DFT results

formula & system & functional & remark & ΔEB(O 1s, initial state) with respect to the pristine-film O average [eV] & O 1s binding energy shift in the initial-state approximation, relative to the same atom without the defect [eV] \\
\hline
amorphous InGaZnO4 & O atom (bonded to 3 In and 1 Zn; 3.51 Å from the defect) at an O vacancy (charge 0; the missing O was bonded to 2 In and 1 Zn; nearest metals In at 1.8 Å, In at 1.8 Å, Zn at 2.9 Å, Zn at 3.4 Å and Ga at 3.6 Å) & r²SCAN & not checked against measurements; a learned potential made the glass; with the core hole its sign may differ & -0.21 & 0.01 \\